PBEsol predicts that orthorhombic HfZrO₄ in Cmmm, orthorhombic (+3% biaxial strain parallel to (001)) has a lowest zone-center optical phonon frequency (negative if imaginary) of 110.6 cm-1, an orientationally averaged electronic relative permittivity ε_r,∞ of 4.895 and a long-wavelength index of refraction (isotropic average) of 2.212.
PBE gives half-Heusler ScNiBi a lowest zone-center optical phonon frequency (negative if imaginary) of 172.0 cm-1.
MACE-MPA-0 (machine-learned potential) gives triclinic Si₃GeP₄SeO in P1, triclinic a lowest zone-center optical phonon frequency (negative if imaginary) of 59.95 cm-1.
GFN1-xTB (tight binding) predicts that orthorhombic ZrTi₃O₈ in Cmmm, orthorhombic ([100]–[010] shear strain: +3%) has a lowest zone-center optical phonon frequency (negative if imaginary) of -182.0 cm-1.